## lautite (CuAsS) (space group Pnma), P substituting for As, 25% P
rev-vdW-DF2 results
density of states within about 0.4 eV of the Fermi energy: 0.119 states/eV per atom

## LiBa3Ru2O9 (lithium barium ruthenium oxide) (space group #194), Pt substitutional on Ru, 1 in every 4 substituted
DFT-r2SCAN results
remark: not the ground state; doubtful
density of states within about 0.4 eV of the Fermi energy: 0.317 states/eV per atom
degree of spin polarisation around EF: 88.87 %

## K-Hg compound K2Hg7 (space group #164)
DFT-PBEsol results
density of states within about 0.4 eV of the Fermi energy: 0.355 states/eV per atom

## V3As2Se3 (space group #189), Te substitutional on As, 1 in every 6 substituted
DFT-r2SCAN results
remark: not the ground state
density of states within about 0.4 eV of the Fermi energy: 0.480 states/eV per atom
degree of spin polarisation around EF: 62.22 %
total spin magnetic moment of the cell: 12.62 Bohr magnetons
maximum site-projected spin moment: 1.460 Bohr magnetons

## Mg5Hg3 (space group P63/mcm), neutral Mg vacancy (8-fold site), 32-atom cell
DFT-r2SCAN results
density of states within about 0.4 eV of the Fermi energy: 0.326 states/eV per atom

## rock-salt LaTe, Sc substitutional on La, 1 in every 16 substituted
DFT-r2SCAN results
density of states within about 0.4 eV of the Fermi energy: 0.707 states/eV per atom

## V3Si (vanadium silicide) (space group #131), biaxially strained by +1.5% in the (001) plane
DFT-PBE results
remark: doubtful
density of states within about 0.4 eV of the Fermi energy: 1.176 states/eV per atom

## BeCu3O4 (beryllium copper oxide) (space group #156)
PW91 results
density of states within about 0.4 eV of the Fermi energy: 0.843 states/eV per atom
maximum site-projected spin moment: 0.042 Bohr magnetons

## Li-Al-Ga compound Li21Al2Ga12 (space group #2), short dopant–dopant distance
DFT-PBEsol results
density of states within about 0.4 eV of the Fermi energy: 0.181 states/eV per atom
binding energy Eb of the defect pair (negative for attraction): 0.013 eV

## Y4Al2SnPbSi4 (space group P-1)
DFT-PBE results
density of states within about 0.4 eV of the Fermi energy: 0.415 states/eV per atom

## TaWMo2P4 (tantalum tungsten molybdenum phosphide) (space group #38)
DFT-PBE results
density of states within about 0.4 eV of the Fermi energy: 0.451 states/eV per atom

## Mg-La-Ni compound MgLa2Ni2 (space group #127)
PW91 results
density of states within about 0.4 eV of the Fermi energy: 0.730 states/eV per atom

## Cu2Sb (space group P4/nmm), Bi substituting for Sb, 1 in 8
DFT-PBE results
density of states within about 0.4 eV of the Fermi energy: 0.306 states/eV per atom

## Cu-Ga-Sn compound Cu6GaSn (space group #187)
r²SCAN+rVV10 results
density of states within about 0.4 eV of the Fermi energy: 0.291 states/eV per atom

## ZrTe2 (zirconium telluride) (space group #164), Br substitutional on Te, biaxial ε∥ = -0.75% on (0001), 25% Br
DFT (LDA) results
density of states within about 0.4 eV of the Fermi energy: 0.478 states/eV per atom

## Co3NiSi8 (space group Pm-3m), Al substituting for Co, 1 in 6
DFT-PBEsol results
density of states within about 0.4 eV of the Fermi energy: 0.242 states/eV per atom

## Heusler Co2MnGa, Fe substitutional on Mn, 1 in every 8 substituted
DFT-r2SCAN results
density of states within about 0.4 eV of the Fermi energy: 0.638 states/eV per atom
degree of spin polarisation around EF: 6.14 %
total spin magnetic moment of the cell: 36.58 Bohr magnetons
maximum site-projected spin moment: 2.988 Bohr magnetons

## WVS2Se2 (space group #156), P substitutional on S (next to 3 W), 1 in every 8 substituted
rev-vdW-DF2 results
density of states within about 0.4 eV of the Fermi energy: 0.435 states/eV per atom
degree of spin polarisation around EF: -13.84 %
total spin magnetic moment of the cell: 2.959 Bohr magnetons
maximum site-projected spin moment: 0.705 Bohr magnetons

## W3PdGe2Si3 (space group #42)
DFT-PBEsol results
density of states within about 0.4 eV of the Fermi energy: 0.540 states/eV per atom

## Cd2SnSSe2 (space group P3m1), Ga substituting for Cd (next to 6 Se), 25% Ga
DFT-r2SCAN results
density of states within about 0.4 eV of the Fermi energy: 0.187 states/eV per atom

## TiNb3Al2C2 (titanium niobium aluminum carbide) (space group #156), B substitutional on C (next to 3 Nb and 3 Ti), 1 in every 8 substituted
DFT-r2SCAN results
density of states within about 0.4 eV of the Fermi energy: 0.334 states/eV per atom

## MoSi3C4 (space group #156), Sb substitutional on Si (site 3 of 3), 1 in every 12 substituted
DFT-PBEsol results
density of states within about 0.4 eV of the Fermi energy: 0.328 states/eV per atom

## lacunar spinel GaTa4Se8
DFT-PBEsol results
remark: doubtful
density of states within about 0.4 eV of the Fermi energy: 0.403 states/eV per atom

## pyrite PdSe2, Cu substitutional on Pd, 1 in every 8 substituted
DFT-r2SCAN results
density of states within about 0.4 eV of the Fermi energy: 0.543 states/eV per atom